Simulation summary

In$_4$Sb$_3$P [P$\bar{4}$3m]; PBE; ΔH$_f$ -0.13 eV/atom
Ni$_2$CoSi$_6$ [I4/mmm]; PBEsol (remark: doubtful: it includes the strain energy of another functional's geometry); ΔH$_f$ -0.49 eV/atom
WGeSi [I4mm]; PBE (remark: doubtful: it includes the strain energy of another functional's geometry); ΔH$_f$ -0.09 eV/atom
ilmenite SnMgO$_3$; PBEsol (remark: doubtful: it includes the strain energy of another functional's geometry); ΔH$_f$ -2.20 eV/atom